DFT results

With HSE06-D3(BJ)//r²SCAN+rVV10, we obtain for the reaction MeOH → OMe* + H* (dissociative adsorption) on bare Ge(100), with buckled dimers (p(2×2)) (periodic surface cell, 1.28 nm²) (remark: not checked against measurements) an E_ads before reaction (negative = bound) of -0.81 eV, a reaction energy relative to the separated reactants of -1.09 eV and a reaction energy ΔE, separated reactants → product, at the most favorable site found of -1.31 eV.
Calculations on the ligand transfer F* + SiBr(CH3)3 → Br* + SiF(CH3)3, which hands Br to a top Si atom (originally bonded to 3 O and 1 F) on α-cristobalite SiO2(101), θ(F) = 4.9 nm⁻² (1.63 nm^2 surface supercell) with RPBE//r²SCAN+rVV10 (remark: not checked against measurements) yield an E_ads before reaction (negative = bound) of 0.26 eV, an E_rxn, isolated reactants to isolated products of 0.24 eV, a reaction energy with products still adsorbed, relative to the separated reactants of 0.44 eV and a desorption energy of the volatile product of -0.20 eV.
With HSE06-D3(BJ)//r²SCAN+rVV10, we obtain for the reaction HfCl4 → HfCl3* + Cl* (dissociative adsorption) on bare Si(100), with buckled dimers (p(2×2)) (periodic surface cell, 1.18 nm²) (remark: not checked against measurements; a more strongly bound state lies off this path) an E_ads before reaction (negative = bound) of -1.50 eV.
With HSE06-D3(BJ)//r²SCAN+rVV10, we obtain for the reaction H2O(g) + Cl* → OH* + HCl(g) (exchange with a surface group; the molecule's H atom bonds to the surface group's Cl atom, and the rest of the molecule stays on the surface) at a surface Ga atom on otherwise clean GaN(11-20) surface (H on an adjacent N atom, 1.14 nm² surface cell) (remark: not checked against measurements) an adsorption energy E_ads of the reactant (negative = exothermic) of -1.63 eV and an E(separated products) − E(separated reactants) of 0.73 eV.
With rev-vdW-DF2//r²SCAN+rVV10, we obtain for the reaction O-H* + BCl3 → O-BCl2* + HCl (first ligand exchange) on hydroxylated monoclinic HfO2(-111), with 2.3 terminal OH and 2.3 bridging OH per nm² (slab area 1.31 nm² per cell) (remark: not checked against measurements; includes a rearrangement of the surface; other bonds change too) an adsorption energy E_ads of the reactant (negative = exothermic) of -2.11 eV.
With r²SCAN+rVV10, we obtain for the reaction SiCl4 → SiCl3* + Cl* (dissociative adsorption) on Ir(111) clean surface (periodic surface cell, 1.02 nm²) (remark: not checked against measurements) an E_ads before reaction (negative = bound) of -1.07 eV, a reaction energy relative to the separated reactants of -2.06 eV and a reaction energy ΔE, separated reactants → product, at the most favorable site found of -2.13 eV.
Calculations on the etch step HF(g) → F (on 1 In) + H (on 1 O) (HF splitting its H-F bond, starting over In and O) on fluorinated In2O3(111) surface of the bixbyite phase at a F coverage of 10.1 nm⁻² (1.78 nm^2 surface supercell) with r²SCAN+rVV10 (remark: not checked against measurements; the surface has many forms, and lower ones may exist) yield an E_ads before reaction (negative = bound) of -1.14 eV and a reaction energy from the separated reactants to the product of -0.65 eV.
With r²SCAN+rVV10, we obtain for the ligand transfer F* + SiCl(CH3)3 → Cl* + SiF(CH3)3, which hands Cl to a top Ga atom (originally bonded to 5 F) on fivefold site of GaF3(01-12) (2.01 nm^2 surface supercell) (remark: not checked against measurements) an E_ads before reaction (negative = bound) of -1.27 eV and a reaction energy with products still adsorbed, relative to the separated reactants of -1.56 eV.
Calculations on the reaction H2O(g) → OH* + H* (dissociative adsorption; OH goes to the In atom and H to the P atom) at two top atoms that face each other across a trough (bare In and bare P) on clean InP(110) (1.47 nm² cell) with HSE06-D3(BJ)//r²SCAN+rVV10 (remark: not checked against measurements) yield an adsorption energy E_ads of the reactant (negative = exothermic) of -0.93 eV and a reaction energy relative to the separated reactants of -0.14 eV.
With r²SCAN+rVV10, we obtain for the ligand transfer F* + SnCl2 → Cl* + SnFCl, which hands Cl to a top Li atom (originally bonded to 5 F) on (100) LiF (1.18 nm^2 surface supercell) (remark: not checked against measurements) an E_ads before reaction (negative = bound) of -1.05 eV and a reaction energy ΔE = E(separated products) − E(separated reactants), lowest-energy surface structure found of 0.54 eV.
With r²SCAN+rVV10, we obtain for the ligand transfer F* + TiBr4 → Br* + TiFBr3, which hands Br to a top La atom (originally bonded to 9 F) on LaF3(0001) (1.33 nm² cell) (remark: not checked against measurements) an E_ads before reaction (negative = bound) of -1.30 eV.
Calculations on the ligand transfer O* + CF4 → O-CF3* + F*, which hands F to a top Mg atom (originally bonded to 5 O) on pristine MgO(100) surface (1.41 nm^2 surface supercell) with RPBE//r²SCAN+rVV10 (remark: not checked against measurements) yield an E_ads before reaction (negative = bound) of 0.17 eV and a reaction energy from the separated reactants to the product of 0.08 eV.